DFT results

monoclinic YIrAgAl5 (space group C2/m), -2% uniaxial strain along [010]
functional: r²SCAN
cell volume per atom: 18.0 Å³ per atom

monoclinic Rb3NbSe3Te (space group Cm), Cm order with 53% unlike pairs
functional: HSE
crystal density: 3.843 g cm⁻³
nearest-neighbor distance averaged over all atoms: 2.832 Å

tetragonal ordered In0.5Ga0.5Bi (space group I-42d), +3.6% biaxial strain in the (001) plane
functional: PET-OMAD-S (machine-learned potential)
energy difference ΔE with respect to the unstrained lattice: 11.15 meV atom⁻¹
avg. in-plane stress (+ = tension): 1.357 GPa

InGeP (space group P3m1), +1.5% biaxial strain in the (0001) plane
functional: HSE
cell volume per atom: 25.4 Å³ per atom

orthorhombic ordered Zr0.5Ti2.5S4 (space group Cmmm), -1.5% uniaxial strain along [001]
functional: GFN1-xTB (tight binding)
cell volume per atom: 17.2 Å³ per atom

rhombohedral HgRhF6 (space group R-3)
functional: r²SCAN
cell volume per atom: 14.0 Å³ per atom

cubic Cu7Fe (space group Fm-3m)
functional: MACE-MPA-0 (machine-learned potential)
remark: not the ground state
longitudinal sound speed in the polycrystalline material: 4.744 km s⁻¹
transverse sound velocity v_t of the polycrystalline aggregate: 2.298 km s⁻¹
Debye temperature from elastic wave velocities: 334.7 K

monoclinic platinum ditelluride (PtTe2) (space group P2_1/c)
functional: rev-vdW-DF2
incompressibility: 73 GPa

orthorhombic TaVMn (space group Imma)
functional: SevenNet-l3i5 (machine-learned potential)
minimum optical phonon frequency ω_min at the Γ point (imaginary modes negative): 108.4 1/cm

rhombohedral PtCoSi4 (space group R-3m)
functional: MACE-MPA-0 (machine-learned potential)
remark: without LO-TO splitting
highest phonon wavenumber at q = 0 (without LO–TO splitting): 366 1/cm

chalcopyrite copper aluminium disulphide, +2.25% shear strain between [100] and [001]
functional: r²SCAN
orientationally averaged effective hole mass (harmonic average): 0.878 m_e
energy difference ΔE with respect to the unstrained lattice: 1.554 meV atom⁻¹
shear component of the stress tensor: 1.195 GPa
measured: unstrained CuAlS2 (I-42d): hole mass 1.1 m_e (single crystal, heavy holes, topmost valence band V1, from exciton translation mass 1.0-1.3, exciton reflectivity analysis)

orthorhombic V3WCo2Ge3 (space group Amm2)
functional: AM05
calculated band gap: 0.00 eV

monoclinic HfAl2F8 (space group C2/m), -1% biaxial strain in the (010) plane
functional: G0W0+BSE
E_b^exc of the direct-exciton ground state: 1.520 eV
energy of the first bright exciton: 5.143 eV
BSE refractive index at 589 nm: 1.562

hexagonal Cu6SbSn (space group P-6m2)
functional: GAM
ΔE_f: -0.07 eV atom⁻¹

CrRh (space group Pmma)
functional: HSE
remark: doubtful: it includes the strain energy of another functional's geometry
ΔE_f: 0.53 eV atom⁻¹

trigonal CSi2 (space group P3m1)
functional: DFT-LDA
remark: doubtful: it includes the strain energy of another functional's geometry
ΔE_f: 0.22 eV atom⁻¹